First-principles data

BaCrSe3 (Pm-3m, #221), using the BaMoSe3 cell parameters by DFT (PBEsol) → mean distance to the nearest neighbour 2.696 Å, mean distance from the Cr site to its 6 nearest neighbours 2.490 Å